Calculated properties

Formula & Space group & System & Functional & Remark & Result \\
\hline
CuAu-ordered Ga2SbAs & P-4m2 & interstitial H & HSE06 & further charges may be stable & transition level above valence band (+1/-1) 0.60 eV; transition level below conduction band (+1/-1) 0.06 eV \\
In0.1875Ga0.8125N–In0.0625Ga0.9375N heterointerface, strained to GaN (0001) & - & - & HSE06+SOC & this method failed a lab check: barrier for holes & hole barrier from the first layer into the second 0.111 eV \\
Cu2ZrSeS2 & C2/m & - & r2SCAN+SOC & The undoped crystal's own electrons and holes change the coefficient by 10 μV/K or more up to 10¹⁸ per cm³ at 600 K and up to 10¹⁹ at 900 K, and the second set's often at heavier doping and lower temperature too. Those values hang on the gap, and on giving electrons and holes the same relaxation time. r2SCAN usually makes a gap too narrow. HSE06 gives these bands a gap of 1.23 eV & undoped Seebeck coefficient with scattering by density of states (300 K) 368 μV/K; undoped Seebeck coefficient with scattering by density of states (600 K) 39 μV/K \\
Na3AuCl6 & P2_1/c & - & r2SCAN+rVV10 & - & field gradient Vzz (Au) 3.77 ×10²¹ V/m²; field gradient's asymmetry (Au) 0.80; quadrupole coupling size (Au) 49.8 MHz; highest NQR line (Au) 27.4 MHz \\
BaPd2BiAs & P2_1/m & - & r2SCAN & - & elastic constant (C12) 47.1 GPa; elastic constant (C22) 121 GPa \\
CaCd2P2 & P-3m1 & - & r2SCAN & - & hole polaron mass 0.49 m_e \\
NiSi2(111)–1L SnSe2 interface & - & - & r2SCAN+rVV10 & - & change of vacuum level on adding the sheet 0.327 eV \\
ZrAu2 & P6/mmm & - & r2SCAN & - & quadrupole coupling size (Au) 328 MHz; highest NQR line (Au) 164 MHz \\
La6FeGa2 & P-62m & - & r2SCAN+SOC & - & magnetic anisotropy constant -0.064 MJ/m³; magnetic anisotropy energy -0.11 meV per magnetic atom \\
pyrochlore yttrium dititanate & - & geometry optimized with r2SCAN & G0W0@PBE & - & calculated least direct gap 4.63 eV \\
LaYCu2O2S2 & P4mm & electrons & HSE06+SOC & - & highest power factor over relaxation time (with a coefficient of at least 100 microvolt per K, 300 K) 2.7 ×10¹⁰ W/(m K² s); highest power factor over relaxation time (with a coefficient of at least 100 microvolt per K, 600 K) 8.0 ×10¹⁰ W/(m K² s) \\
La6GeN4 & Cmcm & - & r2SCAN & - & energy above hull 17 meV/atom; cohesive energy 5.55 eV/atom; states at Fermi level 0.35 per eV per atom; unenhanced Sommerfeld coefficient 9.0 mJ/(mol K²); density 6.69 g/cm³ \\